Calculated properties

Formula	Symmetry	Theory	Remark	Energy relative to the fcc structure [meV/atom]
hexagonal Pt (platinum)	P6₃/mmc	rSCAN	doubtful: it includes the strain energy of another functional's geometry	30.64